[r²SCAN] SrGeSe2(111) slab [Pmc21, #26]: surface energy γ = 0.38 J/m²
[r²SCAN] Ca7Mg4AuO12(010) slab [Cm, #8]: surface energy γ = 0.97 J/m²
[r2SCAN+rVV10] NbGaGe(111) slab [Fdd2, #43]: surface energy γ = 1.86 J/m²
[r²SCAN] LuAu2(112) slab [I4/mmm, #139]: surface energy γ = 1.32 J/m²